First-principles data

EAM (force field) predicts that a WTa(100) slab (Cmmm, #65) (12.8 Å thick film) has a specific surface energy of 2.65 J/m2.
PBE predicts that the (010) surface of SiO2 (Pna21) (14.2 Å film) has a specific surface energy of 1.85 J/m2. Experimentally, SiO2 (amorphous) has a mean surface energy of 0.27 J/m² (surface enthalpy).
LDA predicts that the (10-10) surface of MgSn2Br6 (P-31m) (18.2 Å film) has a specific surface energy of 0.25 J/m2.
r2SCAN gives a rocksalt CdS(110) slab (5.7 Å thick film) (remark: doubtful: it includes the strain energy of another functional's geometry) a specific surface energy of 0.86 J/m2.
PET-OMAD-S (machine-learned potential) predicts that a ZrSiS(100) slab (P4/nmm, #129) (12.4 Å thick film) has a specific surface energy of 1.73 J/m2.
Stillinger-Weber (force field) predicts that a Cd3Zn2S5(010) slab (Cm, #8) (7.9 Å thick film) has a specific surface energy of 1.00 J/m2.
PW91 predicts that a TiMoC2(10-10) slab (R-3m, #166) (4.4 Å thick film) (remark: doubtful: it includes the strain energy of another functional's geometry) has a specific surface energy of 3.29 J/m2.
PBE predicts that a WReCo2P2(100) slab (Pmn21, #31) (7.6 Å thick film) has a specific surface energy of 2.37 J/m2.
PBE gives the (111) surface of Cu3Ni (Pm-3m) (8.2 Å film) (remark: doubtful: it includes the strain energy of another functional's geometry) a specific surface energy of 1.81 J/m2.
r2SCAN+D3(BJ) gives a Ga3PAs2(100) slab (I-4m2, #119) (7.9 Å thick film) (remark: doubtful: it includes the strain energy of another functional's geometry) a specific surface energy of 0.92 J/m2.
PET-MAD-S 1.6 (machine-learned potential) predicts that a PbSnSSe(11-20) slab (R3m, #160) (4.3 Å thick film) has a specific surface energy of 0.16 J/m2.
PBEsol predicts that a Mn2ZnAl(110) slab (P4/mmm, #123) (7.7 Å thick film) has a specific surface energy of 2.07 J/m2.